{"compound": "orthorhombic Ga2CoGd", "space_group": "Cmmm", "method": "PBEsol+DMFT", "largest long-lived d-shell local moment in the paramagnetic state [μ_B]": 0.186, "maximum instantaneous local moment of a d shell [μ_B]": 1.422, "quasi-particle mass in units of the bare band mass": 1.221}
{"compound": "Sb4TeSe3Br4", "space_group": "P3m1", "method": "HSE06+D3", "computed min. direct gap [eV]": 1.439, "m_h* (harmonic average over directions) [m₀]": 0.866}
{"compound": "triclinic C10H6N2O4", "space_group": "P-1", "system": "P = 4.5 GPa", "method": "r2SCAN+D3(BJ)", "remark": "without LO-TO splitting", "highest optical phonon frequency at Γ [cm-1]": 3316}
{"compound": "monoclinic AlWMo4", "space_group": "C2/m", "system": "+2% (001) biaxial strain", "method": "HSE06", "volume per atom [Å^3/atom]": 15.7}
{"compound": "orthorhombic MgCuRbS2", "space_group": "Cmme", "method": "PBEsol", "volume per atom [Å^3/atom]": 23.6}
{"compound": "tetragonal Al2CaSb", "space_group": "P4/mmm", "method": "optPBE-vdW", "softest optical mode frequency at q = 0 (negative if unstable) [cm-1]": -52.90}
{"compound": "rhombohedral Ge2Si7C", "space_group": "R3m", "method": "HSE06", "electronic density of states near the Fermi level (within about 0.2 eV) [states/eV per atom]": 0.020}
{"compound": "triclinic C6H8Cl6Cu2N4", "space_group": "P-1", "method": "r2SCAN+D3(BJ)", "remark": "not the ground state; doubtful", "CBM effective mass [m₀]": 2.82}
{"compound": "orthorhombic CoY", "space_group": "Cmcm", "system": "using the YAl cell parameters", "method": "PBEsol", "mean distance to the closest neighbouring atom [angstrom]": 2.519, "average Co-site bond length (9 nearest neighbors) [angstrom]": 2.896}
{"compound": "C14H8Se2", "space_group": "P21/c", "system": "at 6 GPa", "method": "GW (G₀W₀@PBE)", "computed electronic band gap [eV]": 3.41}
{"compound": "tetragonal Zn2AuYGe", "space_group": "I4mm", "method": "HSE06", "electronic density of states near the Fermi level (within about 0.2 eV) [states/eV per atom]": 0.215}
{"compound": "monoclinic Mg6Te5Se", "space_group": "C2/m", "system": "+2.4% shear, axes [001] and [010]", "method": "r2SCAN-L", "m_h* (harmonic average over directions) [m₀]": 0.387}
{"compound": "monoclinic ordered Ti0.5Zr0.5O2", "space_group": "C2/m", "system": "+3% strain along [001], no Poisson relaxation", "method": "PBEsol", "remark": "doubtful", "CBM effective mass [m₀]": 2.97}
{"compound": "monoclinic C8H6Se2", "space_group": "P2_1/c", "system": "using the C8H6S2 cell parameters", "method": "r2SCAN+D3(BJ)", "softest optical mode frequency at q = 0 (negative if unstable) [cm-1]": 40.07}
{"compound": "hexagonal CoB", "space_group": "P-6m2", "method": "r2SCAN", "electronic density of states near the Fermi level (within about 0.2 eV) [states/eV per atom]": 0.400, "mean Fermi velocity ⟨v_F⟩ [10⁵ m/s]": 2.259}
{"compound": "monoclinic ordered MnSi0.5Ge0.5", "space_group": "P2_1", "system": "+1.6% equibiaxial strain in (001), other strain components zero", "method": "HSE06", "computed electronic band gap [eV]": 0.00}
{"compound": "trigonal WZrSe2Te2", "space_group": "P-3m1", "method": "rev-vdW-DF2", "formation energy [eV atom⁻¹]": -0.48}
{"compound": "BaZrS4", "space_group": "C2/c", "method": "HSE06", "formation energy [eV atom⁻¹]": -1.56}
{"compound": "CaYLi2In2", "space_group": "P-3m1", "method": "HSE06", "formation energy [eV atom⁻¹]": -0.40}
{"compound": "trigonal SrB2O3F2", "space_group": "P31m", "method": "r2SCAN", "Hill shear modulus [GPa]": 71.68, "aggregate Young's modulus Y (VRH) [GPa]": 172.6, "C11 [GPa]": 274.7, "C12 [GPa]": 69.75, "C13 [GPa]": 32.72}
{"compound": "hexagonal Bi2NiNb6", "space_group": "P-62m", "method": "HSE06", "computed electronic band gap [eV]": 0.00}
{"compound": "cubic TlCdLi2", "space_group": "F-43m", "method": "LDA", "volume per atom [Å^3/atom]": 18.0}
{"compound": "tetragonal RhLi4O4", "space_group": "I4/m", "method": "PBEsol+SOC", "magnetic moment per atom [Bohr magnetons per atom]": 0.33}
{"compound": "tetragonal ZnIr2Sc3", "space_group": "P4/mmm", "system": "using the Sc3Co2Zn cell parameters", "method": "PET-OMat-S (machine-learned potential)", "C44 [GPa]": 97.06, "Poisson's ratio ν_H in the Hill approximation": 0.294, "polycrystalline longitudinal sound velocity [km/s]": 5.123, "transverse elastic wave velocity in the polycrystal [km/s]": 2.767, "θ_D from elastic constants [K]": 361.7}